Simulation summary

Mo2SSe3 (space group P2/m, #10), nanosheet, 2L; r2SCAN+D3(BJ); cleaving energy: 0.46 J m-2
Y2C2IBr (space group Cm, #8), nanosheet, layer number N = 1; PBE+D3(BJ) (remark: doubtful); cleaving energy: 0.26 J m-2
orthorhombic palladium disulfide (space group Pbca, #61), nanosheet, 2L; rev-vdW-DF2; cleaving energy: 0.42 J m-2
Ga2TeSe (space group R3m, #160), nanosheet, 2L; r2SCAN+D3(BJ); cleaving energy: 0.27 J m-2
rhombohedral tungsten disulfide, nanosheet, 3L; r2SCAN+D3(BJ)-ATM; cleaving energy: 0.33 J m-2
BiSbTe3 (space group P2/m, #10), nanosheet, 2L; PBE+D3(BJ); cleaving energy: 0.45 J m-2
TeSeO6 (space group C2, #5), nanosheet, 2L; r2SCAN+D3(BJ); cleaving energy: 0.27 J m-2
In2SeS (space group Cm, #8), nanosheet, layer number N = 1; PBE+D3(BJ); cleaving energy: 0.47 J m-2
B2CSe (space group R3m, #160), nanosheet, layer number N = 1; rev-vdW-DF2; cleaving energy: 0.43 J m-2
Bi4O4Cl3Br (space group Amm2, #38), nanosheet, 2L; PBE+D3(BJ); cleaving energy: 0.39 J m-2
TiS2 (space group P-3m1), sheet, 1 layer; optB88-vdW; cleaving energy: 0.48 J m-2
Ga2SeS (space group Cm, #8), nanosheet, 4L; PBE+D3(BJ); cleaving energy: 0.30 J m-2